First-principles data

[WO2(C3H4O3)(OH)(H2O)]⁻ in aqueous solution, octahedral, singlet, ligand bound by 1 alcohol O and 1 carboxyl O; ligand, in any protonation state: L-lactate by B3LYP-D4/C-PCM with 12 explicit outer waters => number of H-bonds accepted by the solute from the outer waters 7